DFT results

According to CCSD(T)//ωB97X-D3(BJ), the gas-phase dissociative ionization e⁻ + Me-amd → CH3NC(CH3)N + CH3⁺ + 2 e⁻ (parent molecule: the neutral radical of the N,N'-dimethylacetamidinato ligand) (remark: not checked against measurements) has a 0 K thermochemical limit for the reaction of 12.94 eV.
At the PBE0-D3(BJ)//ωB97X-D3(BJ) level, the gas-phase dissociative ionization e⁻ + InH2(OSiMe3) → InH2 + OSiMe3⁺ (rearranged) + 2 e⁻ (remark: not checked against measurements) shows a 0 K thermochemical limit for the reaction of 9.97 eV.
According to ωB97M-V//ωB97X-D3(BJ), the gas-phase reaction e + SnO(OH)₂ → Sn(OH)₂ + O⁺ + 2e (remark: not checked against measurements) has a 0 K thermochemical limit for the reaction of 16.08 eV.
At the ωB97M-V//ωB97X-D3(BJ) level, the ZrBr₂⁺ + Cl + 2e⁻ channel in electron ionization of gaseous ZrClBr₂ (remark: not checked against measurements) shows a 0 K thermochemical limit for the reaction of 12.38 eV.
According to B2GP-PLYP-D3(BJ)//ωB97X-D3(BJ), the gas-phase dissociative ionization e⁻ + Rh(C2H4)(CO) → Rh(C2H4) + CO⁺ + 2 e⁻ (remark: not checked against measurements) has a 0 K thermochemical limit for the reaction of 15.89 eV.
At the PBE0-D3(BJ)//ωB97X-D3(BJ) level, the gas-phase reaction e + NiCl₂(AsH₃) → NiCl(AsH₃) + Cl⁺ + 2e (remark: not checked against measurements; the double hybrid and the other functionals disagree) shows a 0 K thermochemical limit for the reaction of 16.06 eV.
At the CCSD(T)//ωB97X-D3(BJ) level, the gas-phase dissociative ionization e⁻ + YMe → Y + CH3⁺ + 2 e⁻ (remark: not checked against measurements; an atom's spin-orbit lowering may be too small) shows a 0 K thermochemical limit for the reaction of 12.68 eV.
According to B2GP-PLYP-D3(BJ)//ωB97X-D3(BJ), the gas-phase ion-pair formation e⁻ + AlH(OMe) → Al(OMe)⁺ + H⁻ + e⁻ (remark: not checked against measurements) has a 0 K thermochemical limit for the reaction of 9.52 eV.
At the ωB97M-V//ωB97X-D3(BJ) level, the gas-phase dissociative electron attachment e⁻ + ZrCpH → ZrH + Cp⁻ (remark: not checked against measurements; a ground state's spin is unsure) shows a 0 K thermochemical limit for the reaction of 2.95 eV.
At the PBE0-D3(BJ)//ωB97X-D3(BJ) level, the gas-phase reaction e + GeHCl₂ → GeCl₂ + H⁺ + 2e (remark: not checked against measurements) shows a 0 K thermochemical limit for the reaction of 14.93 eV.
According to CCSD(T)//ωB97X-D3(BJ), the process e⁻ + BF₂(NH₂) → BF₂ + NH₂⁻ (dissociative attachment, gas phase) (remark: not checked against measurements) has a 0 K thermochemical limit for the reaction of 5.08 eV.
At the r²SCAN-D4//ωB97X-D3(BJ) level, the gas-phase dissociative electron attachment e⁻ + In(C5Me5)Me2 → InMe2 + C5Me5⁻ (remark: not checked against measurements) shows a 0 K thermochemical limit for the reaction of 0.92 eV.
At the PBE0-D3(BJ)//ωB97X-D3(BJ) level, the gas-phase ion-pair dissociation e⁻ + GeBr₂ → GeBr⁺ + Br⁻ + e⁻ (remark: not checked against measurements) shows a 0 K thermochemical limit for the reaction of 7.54 eV.
According to PBE0-D3(BJ)//ωB97X-D3(BJ), the gas-phase dissociative ionization e⁻ + Si(OH)3(OEt) → Si(OH)2(OEt) + OH⁺ + 2 e⁻ (remark: not checked against measurements) has a 0 K thermochemical limit for the reaction of 18.58 eV.
At the ωB97M-V//ωB97X-D3(BJ) level, the gas-phase dissociative electron attachment e⁻ + CuH(dmap) → Cu(dmap) + H⁻ (dmap: 1-dimethylamino-2-propoxo) (remark: not checked against measurements) shows a 0 K thermochemical limit for the reaction of 1.54 eV.
According to ωB97M-V//ωB97X-D3(BJ), the gas-phase dissociative ionization e⁻ + Hf(NH2)(NMe2)2 → Hf(NMe2)2 + NH2⁺ + 2 e⁻ (remark: not checked against measurements) has a 0 K thermochemical limit for the reaction of 15.32 eV.
At the B2GP-PLYP-D3(BJ)//ωB97X-D3(BJ) level, the gas-phase ion-pair dissociation e⁻ + TaO₂H → Ta(O)H⁺ + O⁻ + e⁻ (remark: not checked against measurements; a ground state's spin is unsure) shows a 0 K thermochemical limit for the reaction of 13.63 eV.
At the PBE0-D3(BJ)//ωB97X-D3(BJ) level, the gas-phase dissociative ionization e⁻ + GeMe2(tBu) → GeMe2⁺ + tBu + 2 e⁻ (remark: not checked against measurements) shows a 0 K thermochemical limit for the reaction of 9.42 eV.
At the r²SCAN-D4//ωB97X-D3(BJ) level, the gas-phase dissociative electron attachment e⁻ + Se(SiMe3)Cl → Se(SiMe3)⁻ + Cl (remark: not checked against measurements) shows a 0 K thermochemical limit for the reaction of 0.22 eV.
At the PBE0-D3(BJ)//ωB97X-D3(BJ) level, the gas-phase dissociative electron attachment e⁻ + MgF → Mg + F⁻ (remark: not checked against measurements) shows a 0 K thermochemical limit for the reaction of 1.19 eV.
At the CCSD(T)//ωB97X-D3(BJ) level, the gas-phase dissociative electron attachment e⁻ + Mo(OMe)3 → Mo(OMe)2 + OCH3⁻ (remark: not checked against measurements; a ground state's spin is unsure) shows a 0 K thermochemical limit for the reaction of 2.43 eV.
At the B2GP-PLYP-D3(BJ)//ωB97X-D3(BJ) level, the SiH₃⁺ + H + 2e⁻ channel in electron ionization of gaseous SiH₄ (remark: not checked against measurements) shows a 0 K thermochemical limit for the reaction of 11.83 eV.
At the PBE0-D3(BJ)//ωB97X-D3(BJ) level, the H-loss channel forming SiHI⁻ in DEA to gaseous SiH₂I (remark: not checked against measurements) shows a 0 K thermochemical limit for the reaction of 0.97 eV.
At the PBE0-D3(BJ)//ωB97X-D3(BJ) level, the gas-phase dissociative ionization e⁻ + AsH2(vinyl) → AsH2 + C2H3⁺ + 2 e⁻ (remark: not checked against measurements) shows a 0 K thermochemical limit for the reaction of 11.69 eV.
At the ωB97M-V//ωB97X-D3(BJ) level, the gas-phase dissociative electron attachment e⁻ + CF2=CFCH=CH2 → CH2CHCCF2 + F⁻ (parent molecule: 1,1,2-trifluoro-1,3-butadiene) (remark: not checked against measurements) shows a 0 K thermochemical limit for the reaction of 1.50 eV.
At the CCSD(T)//ωB97X-D3(BJ) level, the gas-phase dissociative ionization e⁻ + HfCl3(NHMe) → HfCl3 + NHMe⁺ (rearranged) + 2 e⁻ (remark: not checked against measurements) shows a 0 K thermochemical limit for the reaction of 10.39 eV.
According to r²SCAN-D4//ωB97X-D3(BJ), the gas-phase dissociative electron attachment e⁻ + GeH(OMe)2 → Ge(OMe)2 + H⁻ (remark: not checked against measurements) has a 0 K thermochemical limit for the reaction of 0.53 eV.
At the ωB97M-V//ωB97X-D3(BJ) level, the gas-phase ion-pair formation e⁻ + SiMe2(OEt) → SiMe(OEt)⁺ + CH3⁻ + e⁻ (remark: not checked against measurements) shows a 0 K thermochemical limit for the reaction of 9.85 eV.
According to PBE0-D3(BJ)//ωB97X-D3(BJ), the gas-phase ion-pair dissociation e⁻ + FCO → CF⁺ + O⁻ + e⁻ (remark: not checked against measurements) has a 0 K thermochemical limit for the reaction of 15.01 eV.
According to r²SCAN-D4//ωB97X-D3(BJ), the gas-phase dissociative electron attachment e⁻ + Cu(acac)(C2H4) → Cu(C2H4)⁻ (as loosely held pieces) + acac (acac: acetylacetonato) (remark: not checked against measurements) has a 0 K thermochemical limit for the reaction of 4.13 eV.
According to ωB97M-V//ωB97X-D3(BJ), the gas-phase ion-pair formation e⁻ + W(O)Me → WO⁺ + CH3⁻ + e⁻ (remark: not checked against measurements) has a 0 K thermochemical limit for the reaction of 10.68 eV.
At the PBE0-D3(BJ)//ωB97X-D3(BJ) level, the Co(CO)₃⁺ + Br + 2e⁻ channel in electron ionization of gaseous CoBr(CO)₃ (remark: not checked against measurements; a ground state's spin is unsure) shows a 0 K thermochemical limit for the reaction of 10.18 eV.